Q: What does ωB97X-D3(BJ) give for the transition state of the gas-phase silylation Pt(CH3)3Cp + SiH4 → Pt(SiH3)(CH3)3 + CpH (singlet path)?
A: The H-C distance (forming bond) is 1.53 Å and the Mayer bond index for the forming H-C bond is 0.39.

Task: estimate the ωB97X-D3(BJ) result for the transition state of the gas-phase protolysis Ir(EtCp)(cod) + HI → Ir(cod)I + EtCpH (singlet path; EtCpH: 1-ethylcyclopentadiene, cod: 1,5-cyclooctadiene).
Answer: H-C distance (forming bond) 1.18 Å and Mayer bond index for the forming H-C bond 0.70